| Crystal | Symmetry | Functional | Enthalpy of formation [eV atom⁻¹] |
|---|---|---|---|
| SrGe7N10 | Pc, no. 7 | r2SCAN meta-GGA | -0.26 |